Crystal, Case, Functional, Remark, Result
reaction MoH2Cp2* + H* → MoHCp2* + H2* on Mo(110) precovered with 4.6 H per nm², slab area 1.75 × 10⁻¹⁴ cm² per cell, harmonic transition-state theory on rev-vdW-DF2, "this method missed its lab check on clean surfaces' barriers; only an estimate, as no saddle converged; may be too fast, as any rise to the separated fragments isn't counted", "log10(kf/s⁻¹) at 200 °C, per site at unit coverages -11.9; log10(kf/s⁻¹) at 300 °C, per site at unit coverages -7.5; log10(kf/s⁻¹) at 400 °C, per site at unit coverages -4.4"
the reaction Ru(OH)F4* → RuOF4* + H* on Ru(0001), -, harmonic transition-state theory on optB88-vdW//rev-vdW-DF2, the same calculation in rev-vdW-DF2 missed its lab check on barriers, "log₁₀ of the forward rate constant kf (s⁻¹) at 200 °C 4.8; log₁₀ of the forward rate constant kf (s⁻¹) at 300 °C 6.2; log₁₀ of the forward rate constant kf (s⁻¹) at 400 °C 7.3; log10 of the reverse rate coefficient in s⁻¹ per surface site at 300 °C, for unit coverages of the reacting species 4.4"